Calculated properties

compound & case & theory & remark & core-level C 1s binding-energy shift (relative to C bonded to 3 H and C in gaseous BuSH) [eV] \\
\hline
pristine (-111) facet of m-HfO$_{2}$ & C atom (bonded to 3 H and C) of intact adsorbed BuSH, at a coverage of 0.76/nm² & HSE06 ΔSCF on r2SCAN+rVV10 geometries & not checked against measurements & -0.87 \\